Calculated properties

Calculations on HfTiCr4 (space group F-43m) (1 + 1 superlattice) with r2SCAN yield a Debye temperature from elastic constants of 403.9 K.